Calculated properties

Task: estimate the r2SCAN meta-GGA result for the (114) surface of HgAl2S4 [I-4].
Answer: surface energy per unit area 0.64 J/m2

Task: estimate the r2SCAN meta-GGA result for a (0001) slab of TiVC [R-3m].
Answer: surface energy per unit area 2.11 J/m2

Task: estimate the r2SCAN meta-GGA result for a (201) slab of LaGa6 [P4/nbm].
Answer: surface energy per unit area 0.71 J/m2

Q: What does r2SCAN meta-GGA give for a (110) slab of TlBa6Lu2Ta3O18 [C2/m]?
A: The surface energy per unit area is 1.14 J/m2.

Task: estimate the r2SCAN meta-GGA result for a (110) slab of CoAl [P213].
Answer: surface energy per unit area 2.39 J/m2

Q: What does r2SCAN+rVV10 give for the (0001) surface of TlScSe2 [R-3m] (remark: may be polar)?
A: The surface energy per unit area is 0.82 J/m2.

Q: What does r2SCAN meta-GGA give for a (0001) slab of CsTi2TaS6 [P63/mcm]?
A: The surface energy per unit area is 0.23 J/m2.

Task: estimate the r2SCAN+rVV10 result for the (10-2) surface of LiCa6Mg4ScS12 [C2].
Answer: surface energy per unit area 0.60 J/m2

Q: What does r2SCAN meta-GGA give for a (211) slab of AcAsS [Pnma]?
A: The surface energy per unit area is 0.66 J/m2.

Q: What does r2SCAN meta-GGA give for a (001) slab of Ta3Ru8Al5 [P4/mmm]?
A: The surface energy per unit area is 2.80 J/m2.

Task: estimate the r2SCAN meta-GGA result for a (010) slab of PaVO5 [Pba2].
Answer: surface energy per unit area 0.72 J/m2

Q: What does r2SCAN meta-GGA give for the (001) surface of TiCo2Ni [P4/mmm]?
A: The surface energy per unit area is 2.68 J/m2.